DFT results

ScAl$_2$BP$_4$ in #44
functional: r²SCAN
electronic density of states near the Fermi level (within about 0.2 eV): 0.226 states/eV per atom

tetragonal ordered Hf3Zr0.5Ti0.5P in P4/mmm, No. 123
functional: PBEsol
electronic density of states near the Fermi level (within about 0.2 eV): 1.036 states/eV per atom
spin polarization near E$_F$: -1.13 %
VRH shear modulus G: 41.56 GPa
Young's modulus (Voigt–Reuss–Hill average): 111.8 GPa
second-order elastic constant C$_{11}$: 263.6 GPa
second-order elastic constant C$_{12}$: 47.32 GPa

Sc$_5$PdSn$_4$ in #123
functional: HISS
electronic density of states near the Fermi level (within about 0.2 eV): 0.667 states/eV per atom

AgCuZnGeTe$_4$ in #82
functional: LDA
electronic density of states near the Fermi level (within about 0.2 eV): 0.120 states/eV per atom

PtWS$_4$ in #166
functional: GFN1-xTB (tight binding)
remark: doubtful: it relaxed to a cell whose proportions differ from the given one's by over 8%
electronic density of states near the Fermi level (within about 0.2 eV): 0.254 states/eV per atom

Lu$_3$CP in #63, with the lattice vectors of Sc$_3$CP
functional: r2SCAN-L
electronic density of states near the Fermi level (within about 0.2 eV): 0.647 states/eV per atom

Ni$_2$AuZn in #123
functional: r²SCAN
electronic density of states near the Fermi level (within about 0.2 eV): 0.762 states/eV per atom
average band velocity magnitude at E$_F$: 3.098 10⁵ m/s
spin polarization near E$_F$: -70.03 %
VRH shear modulus G: 67.55 GPa
Young's modulus (Voigt–Reuss–Hill average): 179.9 GPa
second-order elastic constant C$_{11}$: 234.9 GPa

TiPdNiAl in #187, (10$\bar{1}$0)-plane biaxial strain: +2%
functional: vdW-DF2
remark: doubtful: the differences between the cells may be largely numerical noise or rounding
electronic density of states near the Fermi level (within about 0.2 eV): 0.798 states/eV per atom